r²SCAN predicts that an O atom (bonded to 2 In and 1 Ga; 2.80 Å from the defect) at an O vacancy holding one H (charge -1; as H on metal; the missing O was bonded to 2 In and 2 Ga; nearest metals Ga at 1.8 Å, In at 2.3 Å, In at 2.6 Å, Ga at 3.4 Å and Ga at 3.5 Å) in amorphous oxide of In and Ga in the atomic ratio 3:1 (remark: not checked against measurements; a learned potential made the glass; the structure isn't a minimum in HSE06; it may ionize in a larger cell; metals trap two of the electrons, and in HSE06 such forms are almost never as stable as charge +1; includes a lasting rearrangement of the glass; without the cell's charged background, about 0.2 eV higher per unit of positive charge; with the core hole its sign may differ) has an initial-state oxygen 1s core-electron binding energy minus its mean value in the film without defects of -0.22 eV and an O 1s binding energy shift without final-state effects, relative to the same atom in the absence of the defect of -0.12 eV.
HSE06 on r2SCAN geometries gives an O atom (bonded to 3 Ga; 3.27 Å from the defect) at an O vacancy holding one H (charge +1; as H on metal; the missing O was bonded to 1 In, 1 Ga and 1 Zn; nearest metals Ga at 2.1 Å, Zn at 2.1 Å, In at 2.7 Å, Ga at 2.7 Å and Zn at 3.1 Å) in non-crystalline In–Ga–Zn oxide with [In]:[Ga]:[Zn] = 1:4:1 (remark: such values missed their lab check; a learned potential made the glass) an oxygen-17 quadrupolar coupling C_Q of 3.63 MHz.
r2SCAN+rVV10 predicts that the band of the Si-Cl stretch of Cl bonded to Si (one mode per cell) at the reacting site after the step MoO2Cl2 → MoO2Cl* + Cl* on clean silicon (100) surface with p(2×2) dimer buckling (1.2 nm² supercell) (remark: the product may have lower forms) has a mean length of the bonds involved in the stretch of 2.071 Å and a Cartesian force constant of the bonded pair projected onto the bond axis of 13.9 eV/Å².
HISS predicts that Mg_Ga with added H near the a-SiO2/a-InGaZnO4 interface (2.7 Å into the a-InGaZnO4 from interface 1) (remark: one site in one model; not checked against measurements) has a binding energy with respect to atomic H (positive = exothermic binding), q = +1 → +1 of 4.24 eV, a binding energy with respect to atomic H (positive = exothermic binding), q = 0 → 0 of 5.17 eV, a detachment energy of hydrogen as a free atom when the Fermi level lies at the valence band edge of amorphous InGaZnO4 of 5.81 eV, a H binding energy with EF at midgap of a-InGaZnO4 (free-atom reference, positive = bound) of 4.79 eV and an energy gain on capture of a free H atom (positive if bound), Fermi level at the a-InGaZnO4 conduction band minimum of 3.01 eV.
r²SCAN gives an O atom (bonded to 3 In and 1 Ga; 3.03 Å from the defect) at an O vacancy with one H 4.0 Å away (charge -1; as H on metal; the missing O was bonded to 2 In and 1 Ga; the metals nearest to the vacant site are Zn at 1.7 Å, In at 2.0 Å, In at 2.5 Å, Zn at 3.0 Å and Ga at 3.5 Å) in a-InGaZnO4 cooled at a rate of 270 × 10¹² K/s (remark: such values missed their lab check; a learned potential made the glass; it may ionize in a larger cell; metals trap two of the electrons, and in HSE06 such forms are almost never as stable as charge +1) an oxygen-17 quadrupolar coupling C_Q of -2.44 MHz and a η (EFG) of 0.64.
HSE06 (partly with r2SCAN force constants) + T-matrix and Boltzmann transport gives a sulfur atom occupying a carbon lattice site in 3C-silicon carbide (q = +1, 1 unpaired spin, defect density 1e20 cm⁻³, without phonon-carrier scattering) (remark: the same calculation in r2SCAN missed its lab check on dopants that give free carriers; the defect's scattering is probably a little low; leaves out scattering by the defect's spin or reorientation) a mean phonon relaxation rate due to defect scattering at 2 THz of 0.082 ns⁻¹, a mean phonon relaxation rate due to defect scattering at 3 THz of 0.48 ns⁻¹, a mean phonon relaxation rate due to defect scattering at 4 THz of 2.0 ns⁻¹, a mean phonon relaxation rate due to defect scattering at 6 THz of 39 ns⁻¹, a mean phonon relaxation rate due to defect scattering at 8 THz of 150 ns⁻¹ and a mean phonon relaxation rate due to defect scattering at 12 THz of 73 ns⁻¹.
r²SCAN gives a carbon atom occupying an oxygen lattice site paired with a carbon atom occupying an oxygen lattice site in ferroelectric orthorhombic hafnium oxide (charge -1, at a 4-fold site of O, C1 symmetry, local vibrational mode: the highest of 2, mainly a stretch of C-C) (remark: its lab check passed, but had no case like this) a ¹²C→¹³C isotope shift of the harmonic frequency with both defect C atoms substituted of -41.2 cm⁻¹.
HSE06-D3(BJ)//r2SCAN+rVV10 gives the reaction H2S(g) → SH* + H* (dissociative adsorption; SH goes to the Ga atom and H to the P atom) at two bonded surface atoms (bare Ga and bare P) on GaP(110) (clean surface) (1.25 nm² surface cell) (remark: its k-points omit Γ, so the gap may be too wide) a computed energy gap of the unreacted thin slab including surface states of 2.34 eV, a slab HOMO energy vs. vacuum before reaction of -6.03 eV, a vacuum-aligned lowest empty level of the slab before the surface reaction of -3.69 eV, a computed energy gap of the thin slab including surface states at the reaction's saddle point of 2.40 eV and a computed band gap of the thin slab with adsorbed products (surface states included) of 2.37 eV.
HISS predicts that nitrogen at a substitutional site paired with carbon at a substitutional site in diamond-cubic germanium (total magnetization (μB): 1 for q = 0, 0 for q = -1) (remark: from an extrapolated curve; such barriers missed their lab check, and real ones can be far lower) has a ΔEb for hole capture, q = -1 (classical, from potential energy curves along the configuration coordinate) of 0.40 eV.
r2SCAN + one-dimensional multiphonon theory with HSE06 coupling gives a carbon atom occupying an oxygen lattice site in ordered Hf0.5Zr0.5O2 (space group Pc) (O site, CN = 2 Hf + 2 Zr, ⟨d⟩ = 2.19 Å, M = 0 μB (q = +2) and 1 μB (q = +1), metastable geometry for q = +2) (remark: one charge is never the lowest (negative U); from an extrapolated curve; other routes probably dominate; depends on where the coupling is taken; such values missed their lab check badly, and real capture can be far faster) a direct multiphonon electron capture cross-section at 300 K, charge state +2 of 2.6e-17 cm².
harmonic transition-state theory on RPBE//rev-vdW-DF2 predicts that CH3CH(CH3)OH* → CH3CH(CH3)O* + H* on Cp-precovered Rh(111) (1.9 Cp/nm²) (1.57 nm² surface supercell) (remark: may be too fast, as any rise to the separated fragments isn't counted; the reactant is unbound in this method, so this means little) has a log₁₀ of the forward rate constant kf (s⁻¹) at 200 °C of 5.4, a log₁₀ of the forward rate constant kf (s⁻¹) at 300 °C of 6.7 and a log₁₀ of the forward rate constant kf (s⁻¹) at 400 °C of 7.6.
HISS gives a manganese atom occupying an indium lattice site in c-indium oxide (In site in a shell of 6 O, mean radius 2.18 Å, charge states +1 and 0 with net moments of 3 μB and 4 μB respectively, the 0 state being metastable) (remark: the carrier changes its orbital on the way; such barriers missed their lab check, and real ones can be far lower) a Marcus electron-capture barrier, q = +1 of 0.01 eV.
rev-vdW-DF2 predicts that the CH3CH2C(O)CHCCCH + O → CH2CH2C(O)CHCCCH + OH reaction with all species adsorbed on Ir(100) (remark: this method missed its lab check; a lower path, on which other bonds change too, may exist) has an energy barrier measured from the isolated adsorbed reactants of 1.32 eV.
G0W0@ωB97X-D3(BJ)//ωB97X-D3(BJ) gives gaseous Ir(C4H6) (name: (butadiene)iridium) (remark: not checked against measurements) a BE of occupied level 1 (levels counted from the highest, degeneracies grouped) of 6.4 eV, a BE of occupied level 2 (levels counted from the highest, degeneracies grouped) of 7.5 eV, a BE of occupied level 3 (levels counted from the highest, degeneracies grouped) of 7.7 eV, a BE of occupied level 4 (levels counted from the highest, degeneracies grouped) of 8.0 eV, a BE of occupied level 5 (levels counted from the highest, degeneracies grouped) of 8.2 eV and a BE of occupied level 6 (levels counted from the highest, degeneracies grouped) of 8.5 eV.
LAK on r2SCAN geometries gives a Ga atom (bonded to 4 O; 3.35 Å from the defect) at an O vacancy with one H 4.0 Å away (charge -1; as H on metal; the missing O was bonded to 1 Ga and 2 Zn; the metals nearest to the vacant site are Zn at 1.4 Å, Zn at 1.7 Å, Ga at 2.1 Å, Ga at 3.1 Å and Zn at 3.2 Å) in amorphous oxide of Ga and Zn in the atomic ratio 1:2 (remark: such values missed their lab check; a learned potential made the glass; metals trap two of the electrons, and in HSE06 such forms are almost never as stable as charge +1; the sign means little, as η is near 1) a ⁷¹Ga QCC (C_Q) of -15.7 MHz.
RPBE + defect scattering theory gives the silicon vacancy paired with interstitial chlorine in calcium disilicide (CaSi2) (space group R-3m) (6c-site Si vacancy, first neighbor Si at 2.38 Å) (remark: not checked against measurements) a Tr(Δρ0)/(3c) (c → 0) of 99.7 μΩ cm per at.%.
r2SCAN+rVV10 gives the reaction O-H* + Ti(OiPr)4 → O-Ti(OiPr)3* + iPrOH (first ligand exchange) on hydroxylated wurtzite ZnO(0001) with 5.6 bridging OH/nm² (surface cell area 1.08 nm²) (remark: crowded by its periodic images; the polar slab has an unscreened field) a ΔE_ZPE of the intrinsic activation barrier (adsorbed state → TS) of -0.08 eV and a difference in zero-point energy between the transition state and the separated reactants of -0.07 eV.
transition-state theory on r2SCAN+rVV10 gives a Ge monomer on Pt(111) (remark: this method missed its lab check on barriers; the program warned about an electronic state) a per-path rate constant for hopping in the lowest-barrier direction at 25 °C of 6.6e+07 s⁻¹, a per-path rate constant for hopping in the lowest-barrier direction at 100 °C of 5.6e+08 s⁻¹, a per-path rate constant for hopping in the lowest-barrier direction at 250 °C of 6.4e+09 s⁻¹ and a per-path rate constant for hopping in the lowest-barrier direction at 400 °C of 2.5e+10 s⁻¹.
RPBE//rev-vdW-DF2 predicts that SiHF2* on Si-terminated Mo5Si3(110) (remark: the same calculation in rev-vdW-DF2 missed its lab check) has a formation energy referenced to gas-phase HF, SiH4 and H2 of -3.04 eV.
r2SCAN+rVV10 predicts that Hf0.5Zr0.5O2:Pr (6.25 cat%) in the monoclinic P21/c phase with compensating V_O on 1.56% of sites (zero stress, one Hf15Zr15Pr2O63 special quasirandom structure (SQS)) (remark: not checked against measurements) has an ε∞ (mean) of 4.69.
r2SCAN on r2SCAN+rVV10 geometries predicts that the adsorbed product of the step Si-H* + AlMe3 → Si-AlMe2* + CH4 on Si0.5Ge0.5(100)-(2×1), with one H on each dimer atom (coverage 0.82 per nm²) (remark: one random arrangement of the alloy; the product may have lower forms) has a vacuum level (VL) shift due to the adsorbate, referenced to the adsorbate-free surface of -0.23 eV.
harmonic transition-state theory on r2SCAN+rVV10//rev-vdW-DF2 gives the reaction SiIN(CH3)2* → N(CH3)2* + SiI* on Si/Ti-terminated C54-TiSi2(131) (axes a < b < c) (remark: the same calculation in rev-vdW-DF2 missed its lab check on barriers; the barrier may be far too high, as the path may not begin at the reactant's lowest pose) a log10 of the reverse rate coefficient in s⁻¹ per surface site at 300 °C, for unit coverages of the reacting species of -2.8.
HSE gives Al on Zr's site next to Y on Zr's site in monoclinic ZrO2 (space group P21/c) (charge -1, spin 1/2, about C1 symmetry, nucleus: Zr with 7 O at 2.03 to 2.33 Å, 3.72 Å from the atom with the most spin) (remark: this charge is never the stable one; the isotropic part is numerically unsure by about 3 MHz; the isotropic part lacks core polarization) a smallest-magnitude principal value of the ⁹¹Zr hyperfine tensor of -1.07 MHz, an intermediate-magnitude principal value of the ⁹¹Zr hyperfine tensor of 2.35 MHz and a zirconium-91 principal hyperfine coupling (largest in magnitude) of 2.73 MHz.
r2SCAN+rVV10 predicts that a short-circuited Cr(001)/PbTiO3(001)/Cr(001) capacitor with a tetragonal P4mm film (16 cation planes thick, ending in TiO2 below and PbO above, bcc Cr strained to fit the film, abrupt single-domain model, polarized toward the top interface, planes counted from the interface that the polarization points away from) (remark: not checked against measurements) has a g(EF) for cation layer 7 of 0.00038 per eV per cation, a g(EF) for cation layer 8 of 6e-05 per eV per cation, a g(EF) for cation layer 9 of 0.0038 per eV per cation, a g(EF) for cation layer 10 of 0.00033 per eV per cation, a g(EF) for cation layer 11 of 0.027 per eV per cation and a g(EF) for cation layer 12 of 0.0014 per eV per cation.